Within HISS, interstitial H in amorphous In-Ga-Mg-O with an In:Ga:Mg atomic ratio of 1:1:1 (154-atom model no. 6) (remark: a learned potential made the glass; not checked against measurements) is found to have a conduction band minimum minus the (+1/-1) transition level from the lowest formation energy over sites in each charge state (only the hydride included for -1) of -0.07 eV and a thermodynamic (+1/-1) level measured downwards from the conduction band minimum, with the site optimized separately for each charge state of 0.43 eV.
A complex of hafnium on the aluminum site and a nitrogen self-interstitial in AlN (charge +1, spin 1/2, about C1 symmetry, nucleus: N with 1 N at 1.34 Å, 1 Al at 1.80 Å and 1 Hf at 2.05 Å, part of the defect and with the most spin) was studied in r2SCAN on HSE06 geometries, where its C_Q(¹⁴N) equals -4.21 MHz and its spin density integrated over the atom's Voronoi cell equals 0.547 electrons.
Within PW6B95-D3(BJ)//ωB97X-D3(BJ), the gas-phase reaction Ru(acac)2(CO) + C6H5OH → RuH(OC6H5)(acac)2(CO) (second reactant: a molecular model of a phenolic hydroxyl; surface modeled: an oxidised carbon mask, or a resist; acac: acetylacetonate) (remark: not checked against measurements; a species has a lower, rearranged form; the path may end in a higher isomer of the product; a species is a high-lying triplet, not what would really form) is found to have a heat of reaction ΔH at 298 K of 187.9 kJ mol⁻¹.
The recoil ejection of NH3 from the surface of aminated monoclinic HfO2(001), with 3.8 bridging NH2 and 3.8 bridging OH per nm², then modified (added HF: 5.7 per nm²) (kick to the intact NH3 along the outward normal, no covalent anchoring, N sitting 0.73 Å lower than the highest atom, cell area 1.06 nm², 0 K) was studied in RPBE on r2SCAN geometries (remark: not checked against measurements), where its frozen-fragment dissociation energy for loss of neutral NH3 equals 0.42 eV.
Mo(CH2CHCH2)4* → Mo(CH2CHCH2)3* + CH2CHCH2* on Mo(110) precovered with 11.4 H atoms/nm² (surface cell area 1.75 nm²) was studied in rev-vdW-DF2 (remark: this method missed its lab check on clean surfaces' barriers; any barrier to entering the layer is left out), where its energy of the activated complex relative to the reactant in the gas phase equals -0.42 eV.
A complex of arsenic on the nitrogen site and iron on the gallium site in GaN (charge -1, spin 2, about C1 symmetry, nucleus: Ga with 4 N at 1.90 to 1.96 Å, 3.27 Å from the atom with the most spin) was studied in DFT-HSE06 (remark: the isotropic part lacks core polarization), where its ⁶⁹Ga isotropic hyperfine coupling equals 8.85 MHz and its axial hyperfine coupling constant b of ⁶⁹Ga (with A∥ = a + 2b) equals 0.68 MHz.
the reaction CH3CCHC* → CH2CCHC* + H* on Ir(100) was studied in harmonic transition-state theory on RPBE//rev-vdW-DF2, where its log₁₀ of the forward rate constant k_f (s⁻¹) at 200 °C equals 4.9, its log₁₀ of the forward rate constant k_f (s⁻¹) at 300 °C equals 6.3, its log₁₀ of the forward rate constant k_f (s⁻¹) at 400 °C equals 7.2 and its log10(k_rev/s⁻¹) at 300 °C, per site at unit coverages equals 5.8.
substitutionally Ce-doped Zn2SnO4 (P4122) (25% of Sn sites, 3.1×10²¹ cm⁻³) (periodic charge-neutral doping, pristine r2SCAN lattice constants, SOC not included) was studied in DFT-r2SCAN (remark: not checked against measurements), where its doping shift ΔE_v of the lowest-energy component of the split VB edge equals -0.059 eV, its spectral weight w of the lowest-lying state split from the VB edge equals 42 %, its doping-induced shift of the second-lowest VBM-derived level equals -0.001 eV, its SW of the 2nd-lowest VBM sublevel equals 16 %, its third-lowest valence band edge sublevel shift on doping equals 0.077 eV and its spectral weight of the third-lowest component of the split valence band edge equals 35 %.
Beryllium on the tungsten site in monoclinic WO3 [P2_1/c, #14] was studied in DD-RSH-CAM, where its E(-/4-) - E_VBM equals 2.63 eV and its E_CBM - E(-/4-) equals 1.23 eV.
Within DFT-r2SCAN, a self-supporting film (orientation (0001), thickness 1.93 nm) of hexagonal Al3Ir [P6_3/mmc, #194] (15-layer slab, Al-terminated on both sides, surface layer 1.32 Å above the next Al/Ir layer before relaxation) (remark: not checked against measurements; magnetic here, unlike the bulk, perhaps spuriously) is found to have an energy per atom relative to the bulk crystal at 0 K of 0.144 eV/atom and a surface excess energy based on nominal area at 0 K of 1.46 J/m².
Within HSE06 on r2SCAN geometries, an In atom (bonded to 6 O at 2.09 to 2.32 Å) in amorphous-phase In2O3 (pristine structure from quench run 5) (remark: such values missed their lab check, which had only other elements; a learned potential made the glass) is found to have a ¹¹⁵In quadrupole coupling C_Q (eQV_zz/h) of 84 MHz.
a Si dangling bond back-bonded to two C and one O near the SiO2/3C-SiC(001) interface (0.8 Å into the 3C-SiC from interface 1, total charge 0, reaction: Si• + H2O → Si-OH + H) was studied in HISS (remark: one path at one site in one model; the bonds that change differ from those named; a higher saddle may be missing; the products have a lower arrangement; not checked against measurements), where its reverse reaction barrier equals 0.95 eV.